C2 Ge1 O6 (C222); LDA; computed band gap 4.28 eV
Au1 Mn2 O4 V1 (Pmmm); LDA; volumetric mass density 8.099 g/cm3; mean nearest-neighbor separation 2.001 Å; lattice parameter along the a axis 2.901 Å; cell parameter along the b axis 3.994 Å; c lattice constant 7.462 Å; average of the 6 shortest interatomic distances from the V site 1.961 Å
ordered CdS0.5Se0.5 (Cm), Cm order with 56% unlike pairs; PBEsol (remark: doubtful: it includes the strain energy of another functional's geometry); total energy minus that of the Cm configuration in which 44% of pairs are unlike -1.821 meV/atom
Bi1 In4 P2 Sb1 (Cm); PET-MAD-S 1.6 (machine-learned potential); softest optical mode frequency at q = 0 (negative if unstable) 30.90 cm-1
Sc2Te3, sheet, -2% uniaxial strain along a shortest lattice vector; PBE; mean nearest-neighbor separation 2.879 Å; z_max − z_min of the atomic positions 6.960 Å; shortest Te–neighbor distance in the first coordination shell 2.837 Å; d_max from Te to its first coordination shell 3.079 Å; in-plane transverse strain 0.435 %
ordered W0.75Mo0.25O3 (Pmm2); PBE; lattice parameter along the a axis 5.348 Å; cell parameter along the b axis 10.70 Å; c lattice constant 4.020 Å; volumetric mass density 6.059 g/cm3; mean nearest-neighbor separation 1.831 Å; shortest W–neighbor distance in the first coordination shell 1.765 Å
Co1 Mo1 Si1 (F-43m), on the lattice of HfCoSi; PBE; density of states within about 0.2 eV of the Fermi energy 1.326 states/eV per atom; ⟨v_F⟩ 1.599 10⁵ m/s; maximum spin magnetic moment on a single atom 0.412 Bohr magnetons
O8 Ta1 V3 (Cmmm); PET-OMat-S (machine-learned potential); average volume per atom 10.9 Å^3/atom
cubic perovskite SrTiO3, at 4 GPa; PBE0; computed band gap 4.07 eV; vs measured: SrTiO3 (cubic perovskite, Pm-3m) at ambient pressure: band gap 3.2 eV
tetragonal ZrOS (P4/nmm), +0.75% biaxial strain in the (001) plane; PBE; lattice parameter along the a axis 3.639 Å; c lattice constant 6.355 Å; volumetric mass density 5.498 g/cm3; mean nearest-neighbor separation 2.383 Å; shortest Zr–neighbor distance in the first coordination shell 2.206 Å; d_max from Zr to its first coordination shell 2.206 Å; vs measured: unstrained ZrOS (phase not stated): density 4.87 g/cm³
Co1 Fe4 Pt5 (P4/mmm), -2.25% uniaxial strain along [100], other dimensions held; PBEsol (remark: doubtful); E_strain 10.76 meV/atom
wurtzite GaN (P63mc), at 3 GPa; GW (G₀W₀@PBE); computed smallest direct gap 2.972 eV; vs measured: GaN (hexagonal, P63mc) at ambient pressure: band gap 3.4 eV